Simulation summary

Crystal, Symmetry, Case, Functional, Result
HgPbSe₂, -, "2D sheet, +0.75% biaxial strain in its plane", r2SCAN, average nearest-neighbor distance 2.717 angstrom; distance between the outermost atomic planes 5.117 angstrom; d_min(Hg–first shell) 2.584 angstrom; maximum distance from Hg to its first-shell neighbors 2.584 angstrom
AuInSb₂, "R3m, #160", on the lattice of InGaSb2, PBE, "average nearest-neighbor distance 2.751 angstrom; ⟨dNN⟩ (Au site, 4-fold coordination) 2.722 angstrom"